## Mg_Al at the 180° (213̄0) domain wall in wurtzite AlN, stepped IDB* (a kink each 2½ cells), propagating through movement of those kinks, net defect charge -1, one defect in each 82 Å² of wall
LDA on r2SCAN+rVV10 geometries results
remark: not checked against measurements
intrinsic domain-wall motion barrier (no defect) for the same wall area: 0.976 eV

## Ta in place of Zr at the 180° domain wall on (010) in polar orthorhombic (Pca21) ZrO2, with the tetragonal pattern reversed and the polar layers in register, which is locally Pbca, charge +1, defect at (0, 0, 0) of the non-polar parent's cell, one defect per 54 Å² of wall, wall moving with oxygen crossing the cation plane
r2SCAN+rVV10 results
remark: not checked against measurements
intrinsic domain-wall motion barrier (no defect) for the same wall area: 0.656 eV

## Al substituting for Zr paired with an O vacancy at the 180° domain wall on (100) in polar orthorhombic (Pca2₁) ZrO₂, with the tetragonal pattern reversed and the polar layers in register, charge +1, defect at (0, 0, 0) and (-0.25, -0.25, 0.25) of the non-polar parent's cell, 3-fold O site, one defect per 51 Å² of wall, wall moving with oxygen crossing the cation plane
LDA on r2SCAN+rVV10 geometries results
remark: not checked against measurements
intrinsic domain-wall motion barrier (no defect) for the same wall area: 0.103 eV

## substitutional Sc on the Al site with a paired N vacancy at the 180° domain boundary on the (213̄0) plane in wurtzite AlN, kinked IDB*, kink spacing 2½ cells, migrating by kink motion, charge state +1, defect at fractional coordinates (0.333, 0.667, 0) and (-0.333, 0.333, 0) of the nonpolar parent cell, one defect per 82 Å² of wall
r2SCAN+rVV10 results
remark: not checked against measurements
intrinsic domain-wall motion barrier (no defect) for the same wall area: 1.025 eV

## vacant N site at the (101̄0)-oriented 180° domain wall in w-AlN, zigzag IDB* wall, defect charge q = +3, A_wall = 185 Å² per defect, flat-wall switching path
PBEsol on r2SCAN+rVV10 geometries results
remark: not checked against measurements
intrinsic domain-wall motion barrier (no defect) for the same wall area: 5.594 eV

## K_Pb at the 180° domain wall parallel to (100) in the tetragonal phase of PbTiO₃, SrTiO₃-clamped a and b axes, net charge -1 on the defect, crystal coordinates (0, 0, 0) in the non-polar parent cell, defect density on the wall 1 per 65 Å², wall moving as a whole flat front
r2SCAN on r2SCAN+rVV10 geometries results
remark: not checked against measurements
intrinsic domain-wall motion barrier (no defect) for the same wall area: 0.331 eV

## a proton bound to O at the 180° domain wall on (100) in polar orthorhombic (Pca21) Hf0.5Zr0.5O2, with the tetragonal pattern kept and the polar layers in register, cations ordered in planes that alternate along c, charge +1, defect at (0.25, 0.75, 0.25) of the non-polar parent's cell, 3-fold O site, one defect per 51 Å² of wall, wall moving with oxygen staying in its cation tetrahedron
r2SCAN+rVV10 results
remark: not checked against measurements; depends on the cell's width
intrinsic domain-wall motion barrier (no defect) for the same wall area: 0.281 eV

## Al substituting for Hf at the 180° domain wall on (100) in ferroelectric orthorhombic (Pca2_1) HfO₂, with the tetragonal pattern reversed and the polar layers in register, charge -1, defect at (0, 0, 0) of the non-polar parent's cell, one defect per 51 Å² of wall, wall moving with oxygen crossing the cation plane
r2SCAN+rVV10 results
remark: not checked against measurements
intrinsic domain-wall motion barrier (no defect) for the same wall area: 0.097 eV

## Y substituting for Hf paired with an O vacancy at the 180° domain wall on (010) in polar orthorhombic (Pca2₁) HfO₂, with the tetragonal pattern reversed and the polar layers in register, which is locally Pbca, charge +1, defect at (0, 0, 0) and (0.25, -0.25, 0.25) of the non-polar parent's cell, 3-fold O site, one defect per 53 Å² of wall, wall moving with oxygen staying in its cation tetrahedron
HSE06 on r2SCAN+rVV10 geometries results
remark: not checked against measurements
intrinsic domain-wall motion barrier (no defect) for the same wall area: 1.934 eV

## Y substituting for Hf paired with an O vacancy at the 180° domain wall on (100) in polar orthorhombic (Pca2₁) Hf₀.₅Zr₀.₅O₂, with the tetragonal pattern reversed and the polar layers in register, cations ordered in planes that alternate along c, charge +1, defect at (0, 0, 0) and (0.25, -0.25, -0.25) of the non-polar parent's cell, 3-fold O site, one defect per 51 Å² of wall, wall moving with oxygen crossing the cation plane
r2SCAN+rVV10 results
remark: not checked against measurements
intrinsic domain-wall motion barrier (no defect) for the same wall area: 0.112 eV

## Hf substituting for Zr at the 180° domain wall on (100) in ferroelectric orthorhombic (Pca2_1) Hf₀.₅Zr₀.₅O₂, tetragonal distortion pattern retained, polar layers in registry, cations ordered in alternating (001) planes, q = 0, defect at fractional coordinates (0.5, 0, 0.5) of the nonpolar parent, 51 Å² of wall per defect, wall migration without O atoms leaving their cation tetrahedra
PBEsol on r2SCAN+rVV10 geometries results
remark: not checked against measurements; depends on the cell's width
intrinsic domain-wall motion barrier (no defect) for the same wall area: 0.294 eV

## a vacancy of O at the 180° domain wall on (010) in polar orthorhombic (Pca21) HfO2, with the tetragonal pattern kept and the polar layers in register, at -1% biaxial strain across the polar axis, charge +2, defect at (0.25, 0.75, 0.25) of the non-polar parent's cell, 3-fold O site, one defect per 53 Å² of wall, wall moving with oxygen staying in its cation tetrahedron
r2SCAN on r2SCAN+rVV10 geometries results
remark: not checked against measurements
intrinsic domain-wall motion barrier (no defect) for the same wall area: 0.235 eV

## La substituting for Zr paired with an O vacancy at the 180° domain wall on (010) in polar orthorhombic (Pca2₁) ZrO₂, opposite sign of tetragonal distortion in the two domains, no polar-layer offset, local Pbca structure, defect of charge +1 at fractional coordinates (0, 0, 0) and (0.25, -0.25, -0.25) of the paraelectric parent, 3-coordinated oxygen site, wall area 54 Å² per defect, oxygen crosses the cation plane as the wall moves
LDA on r2SCAN+rVV10 geometries results
remark: not checked against measurements
intrinsic domain-wall motion barrier (no defect) for the same wall area: 0.690 eV

## Gd substituting for Hf at the 180° domain wall on (100) in ferroelectric orthorhombic (Pca2_1) Hf₀.₅Zr₀.₅O₂, tetragonal distortion pattern retained, polar layers in registry, cations ordered in alternating (001) planes, q = -1, defect at fractional coordinates (0, 0, 0) of the nonpolar parent, 51 Å² of wall per defect, wall migration without O atoms leaving their cation tetrahedra
PBEsol on r2SCAN+rVV10 geometries results
remark: not checked against measurements; depends on the cell's width
intrinsic domain-wall motion barrier (no defect) for the same wall area: 0.294 eV

## Fe_Ti at the 180° domain wall parallel to (100) in the tetragonal phase of BaTiO₃, SrTiO₃-clamped a and b axes, net charge -1 on the defect, crystal coordinates (0.5, 0.5, 0.5) in the non-polar parent cell, defect density on the wall 1 per 65 Å², wall moving as a whole flat front
LDA on r2SCAN+rVV10 geometries results
remark: not checked against measurements; may not be converged with the cell's length
intrinsic domain-wall motion barrier (no defect) for the same wall area: 0.350 eV

## La in place of Hf paired with a vacancy of O at the 180° domain wall on (100) in polar orthorhombic (Pca21) Hf0.5Zr0.5O2, with the tetragonal pattern kept and the polar layers in register, cations ordered in planes that alternate along c, charge +1, defect at (0, 0, 0) and (0.25, -0.25, 0.25) of the non-polar parent's cell, 3-fold O site, one defect per 51 Å² of wall, wall moving with oxygen staying in its cation tetrahedron
PBEsol on r2SCAN+rVV10 geometries results
remark: not checked against measurements; depends on the cell's width
intrinsic domain-wall motion barrier (no defect) for the same wall area: 0.294 eV